Q: What does r2SCAN meta-GGA give for a Zr-on-U substitution in SbTeU (space group P4/nmm) (site fraction 1/8)?
A: The average DOS within approximately ±0.4 eV of the Fermi level is 0.799 states/eV per atom, the spin polarization P close to the Fermi level is 74.80 %, the total magnetic moment per cell is 19.25 μ_B and the maximum site-projected spin moment is 2.659 μ_B.

Task: estimate the PBEsol+U result for a neutral Ca antisite on the La site in CaLaO6Ti2 (space group R32) (40-atom supercell).
Answer: average DOS within approximately ±0.4 eV of the Fermi level 0.263 states/eV per atom

Q: What does DFT (PBEsol) give for a Ge-on-Al substitution in AlCu4Ga3Sc2 (space group P-4m2) (site fraction 1/4)?
A: The average DOS within approximately ±0.4 eV of the Fermi level is 0.500 states/eV per atom.

Task: estimate the TM result for TiRh3 (space group Pm-3m).
Answer: average DOS within approximately ±0.4 eV of the Fermi level 0.866 states/eV per atom

Task: estimate the r2SCAN meta-GGA result for a Mo-on-Ta substitution in Ba2O6TaTi (space group Fm-3m) (site fraction 1/4).
Answer: average DOS within approximately ±0.4 eV of the Fermi level 0.164 states/eV per atom and maximum site-projected spin moment 1.597 μ_B

Q: What does r2SCAN meta-GGA give for a Si-on-Ge substitution in GeMn2Pt (space group P4/mmm) (site fraction 1/8)?
A: The average DOS within approximately ±0.4 eV of the Fermi level is 0.527 states/eV per atom, the spin polarization P close to the Fermi level is -0.21 %, the total magnetic moment per cell is 63.06 μ_B and the maximum site-projected spin moment is 3.992 μ_B.

Q: What does MS1 give for CIn2Ni6 (space group P4/mmm)?
A: The average DOS within approximately ±0.4 eV of the Fermi level is 0.643 states/eV per atom.

Task: estimate the BEEF-vdW result for a neutral Si vacancy (site 7 of 8) in GeSi4Sn (space group P3m1) (36-atom supercell).
Answer: average DOS within approximately ±0.4 eV of the Fermi level 0.147 states/eV per atom

Q: What does HSE06 hybrid DFT give for a Pb-on-Ag substitution in AgCuGeTe4Zn (space group I-4) (site fraction 1/4)?
A: The average DOS within approximately ±0.4 eV of the Fermi level is 0.182 states/eV per atom.

Q: What does DFT (PBEsol) give for Zr substituting for W in hexagonal WC (space group P-6m2) (1 in 18)?
A: The average DOS within approximately ±0.4 eV of the Fermi level is 0.260 states/eV per atom.

Task: estimate the DFT (PBEsol) result for N4Ta3W (space group C2).
Answer: average DOS within approximately ±0.4 eV of the Fermi level 0.336 states/eV per atom, max. Γ phonon freq. (computed cell) 594.0 cm⁻¹ and ΔH_mix relative to WN (I41md) and TaN (I41md) 6.241 meV/atom

Task: estimate the HSE06 hybrid DFT result for a neutral Si antisite on the Ge site (next to 4 Ge, 5 Pd and 1 Zr) in Ge3Pd3SiZr (space group Pm) (32-atom supercell).
Answer: average DOS within approximately ±0.4 eV of the Fermi level 0.367 states/eV per atom

Q: What does DFT (PBEsol) give for an Ir-on-Co substitution (next to 9 Co and 3 Cu) in Co3Cu4Ni3 (space group P3m1) (Ir doping level: 16.7%)?
A: The average DOS within approximately ±0.4 eV of the Fermi level is 0.882 states/eV per atom, the spin polarization P close to the Fermi level is -38.98 %, the total magnetic moment per cell is 11.37 μ_B and the maximum site-projected spin moment is 1.759 μ_B.

Task: estimate the r²SCAN+SOC result for a neutral Zr vacancy in C3Nb2Zr (space group Immm) (30-atom supercell).
Answer: average DOS within approximately ±0.4 eV of the Fermi level 0.266 states/eV per atom

Task: estimate the HISS result for a neutral Sb antisite on the Si site (site 2 of 2) in La5SbSi2 (space group Fmmm) (32-atom supercell) (remark: doubtful: the cells may differ in a second way, such as a distortion that only some of them made, so their differences needn't come from the stated change).
Answer: average DOS within approximately ±0.4 eV of the Fermi level 0.951 states/eV per atom

Q: What does HSE06 hybrid DFT give for Ru2Co3Ni2 (space group Cm)?
A: The average DOS within approximately ±0.4 eV of the Fermi level is 0.400 states/eV per atom, the spin polarization P close to the Fermi level is -27.28 % and the maximum site-projected spin moment is 2.268 μ_B.

Task: estimate the DFT (PBEsol) result for a neutral Ti vacancy in Ca2TiIr3 (space group P63/mmc) (36-atom cell).
Answer: average DOS within approximately ±0.4 eV of the Fermi level 0.713 states/eV per atom

Task: estimate the DFT-LDA result for RuCoAl2 (space group Pmm2).
Answer: average DOS within approximately ±0.4 eV of the Fermi level 0.638 states/eV per atom

Q: What does HSE06 hybrid DFT give for Se substituting for N (next to 1 Hf and 5 Ti) in HfTi2VN4 (space group P4mm) (1 in 16)?
A: The average DOS within approximately ±0.4 eV of the Fermi level is 0.169 states/eV per atom, the spin polarization P close to the Fermi level is -12.54 %, the total magnetic moment per cell is 10.46 μ_B and the maximum site-projected spin moment is 2.024 μ_B.

Q: What does HISS give for C3Mo4Si (space group Pmm2)?
A: The average DOS within approximately ±0.4 eV of the Fermi level is 0.250 states/eV per atom.

Task: estimate the DFT (PBEsol) result for an Y-on-Sr substitution in BiCuSr (space group P4/nmm) (site fraction 1/8).
Answer: average DOS within approximately ±0.4 eV of the Fermi level 0.233 states/eV per atom

Q: What does rVV10 give for a Te-on-Se substitution in 1T-vanadium diselenide (site fraction 1/18)?
A: The average DOS within approximately ±0.4 eV of the Fermi level is 0.708 states/eV per atom, the spin polarization P close to the Fermi level is 10.47 %, the total magnetic moment per cell is 3.322 μ_B and the maximum site-projected spin moment is 0.944 μ_B.

Q: What does rMS-RPBEl give for a Cu-on-Si substitution in 1T-silicon ditelluride (site fraction 1/9)?
A: The average DOS within approximately ±0.4 eV of the Fermi level is 0.399 states/eV per atom.

Q: What does vdW-DF3-opt1 give for a Ti-on-Hf substitution in Al2CaCu4Hf (space group P-6m2) (site fraction 1/4)?
A: The average DOS within approximately ±0.4 eV of the Fermi level is 0.460 states/eV per atom.